Computed values

CCSD(T)//ωB97X-D3(BJ) gives the gas-phase dissociative electron attachment e⁻ + Cr(acac) → Cr + acac⁻ (acac: acetylacetonato) (remark: not checked against measurements) a thermodynamic threshold (T = 0 K) of 0.89 eV.
ωB97M-V//ωB97X-D3(BJ) predicts that the gas-phase dissociative ionization e⁻ + Te(NH2)(OtBu) → Te(NH2)⁺ + OtBu + 2 e⁻ (remark: not checked against measurements; a ground state's spin is unsure) has a thermodynamic threshold (T = 0 K) of 10.50 eV.
PBE0-D3(BJ)//ωB97X-D3(BJ) predicts that the gas-phase dissociative ionization e⁻ + Cu(nacnac)(C2H4) → Cu(nacnac) + C2H4⁺ + 2 e⁻ (nacnac: N,N'-dimethyl-2,4-pentanediiminato) (remark: not checked against measurements) has a thermodynamic threshold (T = 0 K) of 11.63 eV.
CCSD(T)//ωB97X-D3(BJ) gives the gas-phase ion-pair formation e⁻ + Mo(MeCp)(CO) → Mo(MeCp)⁻ + CO⁺ + e⁻ (remark: not checked against measurements; some of this molecule's thresholds have a large triples correction; a ground state's spin is unsure) a thermodynamic threshold (T = 0 K) of 15.26 eV.
r2SCAN-D4//ωB97X-D3(BJ) gives dissociative electron capture by gaseous SeH(NiPr2) to form the SeH⁻ anion and neutral NiPr2 (remark: not checked against measurements) a thermodynamic threshold (T = 0 K) of -0.40 eV.
CCSD(T)//ωB97X-D3(BJ) gives the gas-phase dissociative electron attachment e⁻ + Nb(NtBu)Cl → NbCl + NtBu⁻ (remark: not checked against measurements; some of this molecule's thresholds have a large triples correction) a thermodynamic threshold (T = 0 K) of 5.44 eV.
PBE0-D3(BJ)//ωB97X-D3(BJ) predicts that the gas-phase dissociative ionization e⁻ + Pt(CO)3(NMe3) → Pt(CO)2(NMe3)⁺ + CO + 2 e⁻ (remark: not checked against measurements) has a thermodynamic threshold (T = 0 K) of 8.01 eV.
PBE0-D3(BJ)//ωB97X-D3(BJ) predicts that the gas-phase dissociative ionization e⁻ + Si(NH2)(NMe2) → Si(NH2) + NMe2⁺ (rearranged) + 2 e⁻ (remark: not checked against measurements) has a thermodynamic threshold (T = 0 K) of 9.47 eV.
r2SCAN-D4//ωB97X-D3(BJ) predicts that the gas-phase dissociative electron attachment e⁻ + Ge(Me-amd)2 → Ge(Me-amd)⁻ (rearranged) + Me-amd (Me-amd: N,N'-dimethylacetamidinato) (remark: not checked against measurements) has a thermodynamic threshold (T = 0 K) of 2.78 eV.
CCSD(T)//ωB97X-D3(BJ) gives the gas-phase dissociative electron attachment e⁻ + Mg(NHMe)(NEtMe) → Mg(NHMe) + NEtMe⁻ (remark: not checked against measurements) a thermodynamic threshold (T = 0 K) of 2.42 eV.
ωB97M-V//ωB97X-D3(BJ) gives the gas-phase dissociative ionization e⁻ + AlMe2(NC4H8) → AlMe2⁺ + NC4H8 + 2 e⁻ (ligand: pyrrolidino) (remark: not checked against measurements) a thermodynamic threshold (T = 0 K) of 10.10 eV.
r2SCAN-D4//ωB97X-D3(BJ) predicts that the gas-phase dissociative electron attachment e⁻ + Co(CO)2(NO)(SMe2) → Co(CO)(NO)(SMe2)⁻ + CO (remark: not checked against measurements) has a thermodynamic threshold (T = 0 K) of 0.98 eV.
PBE0-D3(BJ)//ωB97X-D3(BJ) predicts that the gas-phase dissociative electron attachment e⁻ + AsCl2(OiPr) → AsCl2⁻ + OiPr (remark: not checked against measurements; a ground state's spin is unsure) has a thermodynamic threshold (T = 0 K) of 1.44 eV.
r2SCAN-D4//ωB97X-D3(BJ) predicts that the gas-phase ion-pair formation e⁻ + B(NH2)(NHtBu)2 → B(NH2)(NHtBu)⁺ + NHtBu⁻ + e⁻ (remark: not checked against measurements) has a thermodynamic threshold (T = 0 K) of 9.32 eV.
B2GP-PLYP-D3(BJ)//ωB97X-D3(BJ) predicts that the gas-phase dissociative ionization e⁻ + Co(CO)(NO)(NMe3) → Co(NO)(NMe3)⁺ + CO + 2 e⁻ (remark: not checked against measurements; a ground state's spin is unsure) has a thermodynamic threshold (T = 0 K) of 7.28 eV.
r2SCAN-D4//ωB97X-D3(BJ) predicts that the gas-phase dissociative ionization e⁻ + SeMe(NHtBu) → SeMe + NHtBu⁺ (rearranged) + 2 e⁻ (remark: not checked against measurements) has a thermodynamic threshold (T = 0 K) of 7.14 eV.
PBE0-D3(BJ)//ωB97X-D3(BJ) gives the gas-phase dissociative ionization e⁻ + Ru(vtms)(CO)4 → Ru(vtms)(CO)3 + CO⁺ + 2 e⁻ (vtms: vinyltrimethylsilane) (remark: not checked against measurements) a thermodynamic threshold (T = 0 K) of 15.33 eV.
ωB97M-V//ωB97X-D3(BJ) predicts that the gas-phase dissociative electron attachment e⁻ + Si(OMe)3(acac) → Si(OMe)3⁻ + acac (acac: acetylacetonato) (remark: not checked against measurements) has a thermodynamic threshold (T = 0 K) of 2.96 eV.
B2GP-PLYP-D3(BJ)//ωB97X-D3(BJ) gives the gas-phase ion-pair formation e⁻ + HfBr(NMe2) → HfBr⁻ + NMe2⁺ (rearranged) + e⁻ (remark: not checked against measurements; the spin-orbit correction may lower a closed shell slightly too much) a thermodynamic threshold (T = 0 K) of 9.42 eV.
B2GP-PLYP-D3(BJ)//ωB97X-D3(BJ) gives the gas-phase electron-impact process LaCl3·py + e⁻ → LaCl2·py + Cl⁺ + 2 e⁻ (py: pyridine) (remark: not checked against measurements) a thermodynamic threshold (T = 0 K) of 17.98 eV.
PBE0-D3(BJ)//ωB97X-D3(BJ) gives the gas-phase ion-pair formation e⁻ + AsMe2(NEt2) → AsMe(NEt2)⁺ + CH3⁻ + e⁻ (remark: not checked against measurements) a thermodynamic threshold (T = 0 K) of 8.80 eV.
ωB97M-V//ωB97X-D3(BJ) predicts that the gas-phase ion-pair formation e⁻ + YH(NMe2)2 → Y(NMe2)2⁺ + H⁻ + e⁻ (remark: not checked against measurements) has a thermodynamic threshold (T = 0 K) of 7.52 eV.
ωB97M-V//ωB97X-D3(BJ) predicts that the gas-phase ion-pair formation e⁻ + Pt(NH2)(acac) → Pt(acac)⁺ + NH2⁻ + e⁻ (acac: acetylacetonato) (remark: not checked against measurements) has a thermodynamic threshold (T = 0 K) of 9.89 eV.
CCSD(T)//ωB97X-D3(BJ) gives the gas-phase dissociative ionization e⁻ + Si(nBu)Cl3 → Si(nBu)Cl2⁺ + Cl + 2 e⁻ (remark: not checked against measurements) a thermodynamic threshold (T = 0 K) of 11.60 eV.
CCSD(T)//ωB97X-D3(BJ) predicts that the gas-phase dissociative ionization e⁻ + Mo(NCMe)2 → Mo(NCMe) + MeCN⁺ + 2 e⁻ (NCMe: acetonitrile) (remark: not checked against measurements) has a thermodynamic threshold (T = 0 K) of 13.98 eV.
r2SCAN-D4//ωB97X-D3(BJ) predicts that the gas-phase ion-pair formation e⁻ + NbF5(PMe3) → NbF4(PMe3)⁺ + F⁻ + e⁻ (remark: not checked against measurements) has a thermodynamic threshold (T = 0 K) of 8.66 eV.
PBE0-D3(BJ)//ωB97X-D3(BJ) gives the gas-phase ion-pair formation e⁻ + ScCl2(NEt2) → ScCl(NEt2)⁺ + Cl⁻ + e⁻ (remark: not checked against measurements) a thermodynamic threshold (T = 0 K) of 7.44 eV.
B2GP-PLYP-D3(BJ)//ωB97X-D3(BJ) predicts that the gas-phase ion-pair formation e⁻ + ZrCl3(hfac) → ZrCl3⁺ + hfac⁻ + e⁻ (hfac: hexafluoroacetylacetonato) (remark: not checked against measurements) has a thermodynamic threshold (T = 0 K) of 9.02 eV.
r2SCAN-D4//ωB97X-D3(BJ) predicts that the gas-phase dissociative electron attachment e⁻ + CrO2(OEt)2 → CrO2(OEt) + OEt⁻ (remark: not checked against measurements; the double hybrid and the other functionals disagree) has a thermodynamic threshold (T = 0 K) of 1.82 eV.
ωB97M-V//ωB97X-D3(BJ) gives the gas-phase dissociative electron attachment e⁻ + CrCp(OH) → CrCp⁻ + OH (remark: not checked against measurements) a thermodynamic threshold (T = 0 K) of 3.64 eV.
B2GP-PLYP-D3(BJ)//ωB97X-D3(BJ) gives the gas-phase ion-pair formation e⁻ + MoOCl(NMe2) → MoOCl⁻ + NMe2⁺ (rearranged) + e⁻ (remark: not checked against measurements; a ground state's spin is unsure) a thermodynamic threshold (T = 0 K) of 7.77 eV.
ωB97M-V//ωB97X-D3(BJ) predicts that the gas-phase dissociative ionization e⁻ + Mg(OH)(acac) → Mg(acac)⁺ + OH + 2 e⁻ (acac: acetylacetonato) (remark: not checked against measurements) has a thermodynamic threshold (T = 0 K) of 10.79 eV.